Calculated properties

1. ordered Mg0.5Zn0.5O (space group P3m1), ordering with P3m1 symmetry, 50% of pairs unlike: SevenNet-0 (machine-learned potential) total energy with respect to the P3m1 configuration with 17% unlike-atom pairs -5.806 meV per atom
2. ordered W0.8Mo0.2 (space group I4/m): GGA-PBE lattice parameter a 7.114 Å, c-axis length 3.180 Å, density 17.16 g/cm^3, avg. NN distance r_NN 2.753 Å
3. Ti8C5 (space group R-3m), at 16 GPa: GGA-PBE atomic volume 11.5 Å3/atom
4. Nb5Ta (space group P2/m): GGA-PBE calculated bandgap energy 0.00 eV
5. SrCaRu2O6 (space group Fm-3m): GGA-PBE average DOS within approximately ±0.2 eV of the Fermi level 0.445 states/eV per atom, spin polarization near the Fermi level 0.87 %, largest on-site spin moment 0.952 μB
6. Al3TiO6 (space group R3), ε_biax = +2.25% in the (0001) plane: GGA-PBEsol lattice parameter a 4.997 Å, c-axis length 13.05 Å, density 3.967 g/cm^3, avg. NN distance r_NN 1.910 Å, minimum first-shell distance around O 1.885 Å, maximum distance from O to its first-shell neighbors 2.124 Å
7. Mg2LaTaO6 (space group R-3): GGA-PBE heat of formation -2.92 eV per atom
8. FeMn2Te3 (space group R32), under biaxial strain of -2.25% in the (0001) plane, other dimensions fixed: r²SCAN magnetic moment 1.75 μB/atom
9. NaBBr4 (space group Cmcm): PBE0 calculated minimum direct band gap 6.418 eV
10. ordered MoSe1.5Te0.5 (space group P3m1), ε_biax = -2.4% in the (0001) plane: PBE+D3(BJ) ε_⊥ (normal to the (0001) plane) 1.043 %
11. beta-tin monosulfide: LDA (remark: doubtful: the gap is so narrow that the bands may be inverted) electron effective mass m* 0.20 m0 [experiment: SnS (orthorhombic, Pnma): electron mass = 0.45 m_e (density-of-states)]
12. Ga2NP (space group P-4m2): GGA-PBEsol electron effective mass m* 0.08 m0
13. MgCdPb2O4 (space group I4mm): rVV10 (remark: doubtful: the gap is so narrow that the bands may be inverted) electron effective mass m* 0.31 m0
14. Sn2Au3Cu3 (space group R-3m): GGA-PBEsol calculated bandgap energy 0.00 eV
15. TaHfSi2O8 (space group C2/m), ε_biax = -1.5% in the (100) plane: r²SCAN+D3(BJ) maximum distance from Ta to its first-shell neighbors 2.038 Å, ε_⊥ (normal to the (100) plane) 1.696 %
16. L11 CuNi (space group R-3m), at 3 GPa: MACE-MPA-0 (machine-learned potential) atomic volume 11.2 Å3/atom
17. Co2Mn (space group P-3m1), at 2.5 GPa: MEAM (force field) minimum optical phonon frequency ω_min at the Γ point (imaginary modes negative) 110.3 cm⁻¹
18. MoSeTe, atomically thin sheet, strained +2.4% along both in-plane axes: r²SCAN electron effective mass m* 0.47 m0
19. AlIn5P2Sb4 (space group P3m1): PET-OMAD-S (machine-learned potential) G_Hill 20.50 GPa, Young's modulus (Voigt–Reuss–Hill average) 53.78 GPa, elastic modulus C11 74.77 GPa, elastic modulus C12 31.65 GPa, elastic modulus C13 31.10 GPa, elastic modulus C33 93.73 GPa
20. Pt6Co5Fe (space group Cmmm): GGA-PBE lattice parameter a 5.399 Å, b lattice parameter 22.41 Å, c-axis length 2.693 Å, density 15.50 g/cm^3, avg. NN distance r_NN 2.663 Å, minimum first-shell distance around Pt 2.656 Å
21. YMg2CSb (space group P4/mmm): LDA average DOS within approximately ±0.2 eV of the Fermi level 0.120 states/eV per atom
22. K2Bi4S7 (space group C2/c): r²SCAN average distance from the Bi site to its first coordination shell 2.657 Å
23. Ni5Fe2 (space group R-3m), under biaxial strain of +1.5% in the (11-20) plane, other dimensions fixed: GGA-PBEsol average DOS within approximately ±0.2 eV of the Fermi level 1.356 states/eV per atom, spin polarization near the Fermi level -63.65 %, largest on-site spin moment 2.465 μB, E_strained − E_unstrained 6.835 meV per atom, avg. in-plane stress (+ = tension) 6.775 GPa
24. IrHfSi2 (space group Pmma): rSCAN average DOS within approximately ±0.2 eV of the Fermi level 0.505 states/eV per atom